Computed values

OFR2 run on IrTi7 (space group Pm-3) finished: formation energy from the elements = -0.19 eV per atom
MACE-MPA-0 (machine-learned potential) run on LaRuRh2B (space group P4/mmm) finished: formation energy from the elements = -0.52 eV per atom
DFT-HSE06 run on CdF6Na2 (space group Fm-3m) finished: formation energy from the elements = -1.62 eV per atom
DFT-r2SCAN run on LiBa2CuO4 (space group P4/mmm) finished: formation energy from the elements = -2.02 eV per atom